Simulation summary

| crystal | theory | remark | shortest bond from adsorbate Mo to surface Mo [Å] | shortest bond from adsorbate C to surface Mo [Å] | shortest bond from adsorbate H to surface Mo [Å] | shortest bond from adsorbate Cl to surface Mo [Å] | Mo-C bond length within the adsorbate [Å] | longest C-H bond length within the adsorbate [Å] |
|---|---|---|---|---|---|---|---|---|
| Mo(CH<sub>3</sub>)Cl<sub>3</sub>_ads on molybdenum (111) | rev-vdW-DF2 | some starts fell apart, so it may be short-lived | 2.51 | 2.31 | 2.15 | 2.37 | 2.31 | 1.14 |